Computed values

Mg2MoO5 [I41/amd], no spin | r²SCAN+U | ΔH_f -2.42 eV/atom
Ba(CN)2 [Pnma] | HSE06 | calculated electronic band gap 6.46 eV
Fe2CrBr6 [Pnnm], element: Cr | r²SCAN+U+V (U and V by linear response) | largest atomic magnetic moment from r²SCAN+U+V 3.70 μB
CsH [Cmcm] | G₀W₀@r²SCAN, before the exciton | calculated QP gap E_g (G₀W₀, no e–h interaction) 4.66 eV
Ca2AlSbO6 [R3] | r²SCAN | ΔH_f -2.76 eV/atom
HgO [P3112] | r²SCAN+D4 | crystallographic density D_x 10.50 g/cm^3 [experiment: HgO (rhombic, Pnma): density 11.08 g/cm³ (293 K, red form)]
CoCrO2(OH)2 [Pmc21] | r²SCAN | maximum local moment m_max 2.37 μB | magnetic polarization J 0.00 T | E(lowest non-FM order) − E(FM) -21 meV per magnetic atom
NiRhO3 [R-3] | HSE06 | HSE06 band gap 0.00 eV